ZnAu2F8 (space group P21/c, monoclinic) by r2SCAN -> rms vibrational amplitude of zinc along a single axis at T = 298 K 0.112 Å, rms vibrational amplitude of gold along a single axis at T = 298 K 0.107 Å, rms vibrational amplitude of fluorine along a single axis at T = 298 K 0.145 Å
ZrSe2 (space group P63mc) by r2SCAN+rVV10 -> highest lattice vibrational frequency 263 cm^-1, first moment of the normalized phonon density of states 147 cm^-1, Debye temperature Θ_D based on the mean phonon frequency ⟨ω⟩ 283 K, largest phonon band gap 0 cm^-1, vibrational zero-point energy 27.4 meV atom⁻¹, c_v at 298 K 0.286 kJ/(kg K)
CoMn2SiO4 (space group Cm, monoclinic) by r2SCAN+U and HSE06 (remark: signs depend on the cell's orientation) -> piezoelectric constant e31 0.21 C/m2, piezoelectric constant e32 -0.11 C/m2, piezoelectric constant e33 0.53 C/m2, piezoelectric constant e35 -0.11 C/m2
Sr7CaIr2O12 (space group R32) by r2SCAN -> net spin moment 0.09 Bohr magnetons per atom